At the LAK on r2SCAN geometries level, an O atom (bonded to 2 Ga and 1 Zn at 1.82 to 2.00 Å) in a-Ga-Zn-O (cation ratio Ga:Zn = 2:1) (defect-free, quenched sample 3) (remark: such values missed their lab check; a learned potential made the glass) shows a ¹⁷O quadrupole coupling constant (C_Q) of 5.61 MHz.

At the HSE06 on r2SCAN geometries level, an O atom (bonded to 1 In, 1 Ga and 1 Zn; 2.73 Å from the defect) at an O vacancy (charge 0; the missing O was bonded to 3 In; nearest metals In at 1.4 Å, In at 2.1 Å, In at 2.2 Å, Ga at 3.1 Å and Zn at 3.3 Å) in amorphous mixed oxide of indium, gallium and zinc in the atomic proportions 2:3:1 (remark: such values missed their lab check; a learned potential made the glass) shows a ¹⁷O quadrupole coupling constant (C_Q) of 5.62 MHz.

At the LAK on r2SCAN geometries level, an O atom (bonded to 1 In and 2 Ga; 2.96 Å from the defect) at interstitial H (charge +1; as a hydroxyl; nearest metals In at 2.4 Å, Ga at 2.4 Å, Ga at 2.5 Å, In at 2.6 Å and In at 3.8 Å) in a-In-Ga-O (cation ratio In:Ga = 1:1) (remark: such values missed their lab check; a learned potential made the glass) shows a ¹⁷O quadrupole coupling constant (C_Q) of 5.35 MHz.

According to r2SCAN, an O atom (bonded to 4 Zn; 3.03 Å from the defect) at interstitial H (charge -1; as a hydroxyl; nearest metals Zn at 2.4 Å, Zn at 2.6 Å, Zn at 2.7 Å, Zn at 2.9 Å and Zn at 3.0 Å) in amorphous In-Zn oxide (In:Zn = 1:5) (remark: such values missed their lab check; a learned potential made the glass; it may ionize in a larger cell; metals trap two of the electrons, and in HSE06 such forms are almost never as stable as charge +1) has a ¹⁷O quadrupole coupling constant (C_Q) of -2.18 MHz and an EFG asymmetry parameter η of 0.83.

At the HSE06 on r2SCAN geometries level, an O atom (bonded to 1 In, 2 Ga and 1 Zn; to 2 Ga and 1 Zn without the defect; 3.82 Å from the defect) at an O vacancy (charge +2; the missing O was bonded to 1 In, 2 Ga and 1 Zn; nearest metals Zn at 2.4 Å, Ga at 2.5 Å, In at 2.8 Å, Ga at 2.9 Å and Ga at 3.5 Å) in amorphous mixed oxide of indium, gallium and zinc in the atomic proportions 3:2:1 (remark: such values missed their lab check; a learned potential made the glass) shows a ¹⁷O quadrupole coupling constant (C_Q) of 3.24 MHz.

According to LAK on r2SCAN geometries, an O atom (bonded to 2 Ga and 2 Zn at 1.84 to 2.37 Å) in a-Ga-Zn-O (cation ratio Ga:Zn = 1:2) (defect-free, quenched sample 5) (remark: such values missed their lab check; a learned potential made the glass) has a ¹⁷O quadrupole coupling constant (C_Q) of 3.38 MHz.

At the r2SCAN level, an O atom (bonded to 4 In; 3.21 Å from the defect) at two interstitial H from a split H2 (charge 0; as one H on metal and a hydroxyl; the metals nearest to either H are Zn at 1.7 Å, In at 2.1 Å, In at 2.6 Å, In at 2.8 Å and In at 2.9 Å) in a-In-Zn-O (cation ratio In:Zn = 2:1) (remark: such values missed their lab check; a learned potential made the glass; the sign means little, as η is near 1) shows a ¹⁷O quadrupole coupling constant (C_Q) of -1.80 MHz and an EFG asymmetry parameter η of 0.93.

According to HSE06 on r2SCAN geometries, an O atom (bonded to 3 In and 1 Ga; 3.77 Å from the defect) at interstitial H (charge -1; as a hydroxyl; nearest metals Ga at 2.3 Å, Ga at 2.5 Å, Ga at 2.6 Å, Zn at 2.6 Å and In at 2.6 Å) in amorphous mixed oxide of indium, gallium and zinc in the atomic proportions 2:1:2 (remark: such values missed their lab check; a learned potential made the glass; metals trap two of the electrons, and in HSE06 such forms are almost never as stable as charge +1; includes a lasting rearrangement of the glass) has a ¹⁷O quadrupole coupling constant (C_Q) of 2.64 MHz.

At the r2SCAN level, an O atom (bonded to 2 In and 2 Zn; 3.47 Å from the defect) at an O vacancy holding one H (charge +1; as H on metal; the missing O was bonded to 1 In and 3 Zn; nearest metals Zn at 1.9 Å, Zn at 1.9 Å, In at 2.4 Å, Zn at 2.8 Å and In at 3.0 Å) in amorphous In-Zn oxide (In:Zn = 1:2) (remark: such values missed their lab check; a learned potential made the glass; includes a lasting rearrangement of the glass) shows a ¹⁷O quadrupole coupling constant (C_Q) of 2.14 MHz and an EFG asymmetry parameter η of 0.62.

According to r2SCAN with semicore states, an O atom (bonded to 2 In, 1 Ga and 1 Zn at 1.86 to 2.19 Å) in amorphous mixed oxide of indium, gallium and zinc in the atomic proportions 4:1:1 (defect-free, quenched sample 7) (remark: such values missed their lab check; a learned potential made the glass) has a ¹⁷O quadrupole coupling constant (C_Q) of 2.81 MHz.

According to r2SCAN with semicore states, an O atom (bonded to 3 Ga at 1.84 to 1.98 Å) in amorphous mixed oxide of indium, gallium and zinc in the atomic proportions 1:4:1 (defect-free, quenched sample 5) (remark: such values missed their lab check; a learned potential made the glass) has a ¹⁷O quadrupole coupling constant (C_Q) of 5.19 MHz.

According to LAK on r2SCAN geometries, an O atom (bonded to 2 Ga and 1 Zn; 3.31 Å from the defect) at an O vacancy (charge 0; the missing O was bonded to 3 Ga; nearest metals Ga at 1.6 Å, Ga at 1.7 Å, Ga at 2.1 Å, Zn at 2.8 Å and Ga at 3.0 Å) in amorphous Ga-Zn oxide (Ga:Zn = 5:1) (remark: such values missed their lab check; a learned potential made the glass) has a ¹⁷O quadrupole coupling constant (C_Q) of 4.26 MHz.

At the LAK on r2SCAN geometries level, an O atom (bonded to 2 Ga and 1 Zn; 3.61 Å from the defect) at interstitial H (charge +1; as a hydroxyl; nearest metals Zn at 2.5 Å, Ga at 2.7 Å, In at 2.8 Å, Zn at 3.0 Å and Zn at 3.1 Å) in amorphous mixed oxide of indium, gallium and zinc in the atomic proportions 1:3:6 (remark: such values missed their lab check; a learned potential made the glass) shows a ¹⁷O quadrupole coupling constant (C_Q) of 5.52 MHz.

At the r2SCAN level, an O atom (bonded to 3 Ga; 1.68 Å from the defect) at interstitial H (charge +1; as a hydroxyl; nearest metals Ga at 2.5 Å, Ga at 2.6 Å, In at 2.8 Å, Ga at 2.8 Å and Ga at 2.8 Å) in a-In-Ga-O (cation ratio In:Ga = 1:5) (remark: such values missed their lab check; a learned potential made the glass; includes a lasting rearrangement of the glass) shows a ¹⁷O quadrupole coupling constant (C_Q) of 3.25 MHz and an EFG asymmetry parameter η of 0.70.

At the LAK on r2SCAN geometries level, an O atom (bonded to 3 In and 1 Zn; 2.30 Å from the defect) at two interstitial H from a split H2 (charge 0; as one H on metal and a hydroxyl; the metals nearest to either H are Zn at 1.7 Å, Zn at 2.0 Å, In at 2.5 Å, In at 2.6 Å and In at 2.6 Å) in amorphous mixed oxide of indium, gallium and zinc in the atomic proportions 5:1:3 (remark: such values missed their lab check; a learned potential made the glass) shows a ¹⁷O quadrupole coupling constant (C_Q) of 2.98 MHz.

At the LAK on r2SCAN geometries level, an O atom (bonded to 1 In and 3 Zn at 1.90 to 2.17 Å) in amorphous mixed oxide of indium, gallium and zinc in the atomic proportions 1:1:2 (defect-free, quenched sample 8) (remark: such values missed their lab check; a learned potential made the glass) shows a ¹⁷O quadrupole coupling constant (C_Q) of -0.85 MHz.